Formula & Case & Theory & Remark & E$_{a}$ from the adsorbed state [eV] & Transition-state energy relative to the separated reactants [eV] & Energy of the adsorbed products relative to the separated reactants [eV] & Reaction energy to the fully separated products, referenced to the separated reactants [eV] & Gaseous product desorption energy [eV] \\
\hline
amorphous SiO$_{2}$ with 4.1×10¹⁴ OH/cm² & reaction C3H9Si* + H2 → C3H10Si + H* at a full inhibitor layer of hexamethyldisilazane (bound by SiMe3(NHSiMe3) + H* → SiC3H9* + SiC3H11N; 2.8 per nm²), 1.45 nm² cell & rev-vdW-DF2//r2SCAN+rVV10 & r2SCAN+rVV10 missed its lab check on layers' densities and losses; one patch of a glass that a learned potential made; the slab has a lower form & 2.41 & 2.38 & 0.77 & 1.13 & 0.36 \\